First-principles data

L10 RhV, vanadium-site Mo (Mo(V)), 1 in 16
functional: SOGGA
electronic density of states near the Fermi level (within about 0.4 eV): 1.062 states/eV per atom

Pd5HgAs (P4/mmm), neutral Hg interstitial, 28-atom cell
functional: HSE06
electronic density of states near the Fermi level (within about 0.4 eV): 0.219 states/eV per atom

Mg2AgGa8 (P4/mmm)
functional: MS-PBEl
electronic density of states near the Fermi level (within about 0.4 eV): 0.357 states/eV per atom

Ni₂Zr₂GeSb (#122)
functional: HSE06
electronic density of states near the Fermi level (within about 0.4 eV): 0.302 states/eV per atom

Ni₃PdCa₂As₄ (#115), neutral Pd-on-Ca antisite defect (PdCa), 30-atom cell
functional: r²SCAN
electronic density of states near the Fermi level (within about 0.4 eV): 0.555 states/eV per atom

Au₂Mg₂Ca (#139)
functional: LDA
electronic density of states near the Fermi level (within about 0.4 eV): 0.446 states/eV per atom

Pa₃P₄ (#220)
functional: PBEsol
electronic density of states near the Fermi level (within about 0.4 eV): 1.294 states/eV per atom

GaSn7Si6Ge10 (P1), close pair
functional: r²SCAN
remark: doubtful
electronic density of states near the Fermi level (within about 0.4 eV): 0.114 states/eV per atom
pair interaction energy (negative = attractive): 0.262 eV

Cs₃As (#185)
functional: PBEsol
electronic density of states near the Fermi level (within about 0.4 eV): 0.664 states/eV per atom

4H hexagonal Ag, Ga at a substitutional site (GaAg) (site 2 of 2), 2.78% Ga
functional: HSE06
electronic density of states near the Fermi level (within about 0.4 eV): 0.262 states/eV per atom

Mo2Ru3Si3Ge2 (P2/m), neutral Si vacancy (next to 2 Ge, 4 Mo, 4 Ru and 4 Si), 30-atom cell
functional: HISS
electronic density of states near the Fermi level (within about 0.4 eV): 0.410 states/eV per atom

Cu₆Au₅Ni (#65), neutral missing Au atom (VAu) (site 3 of 3), 36-atom cell
functional: HISS
electronic density of states near the Fermi level (within about 0.4 eV): 0.210 states/eV per atom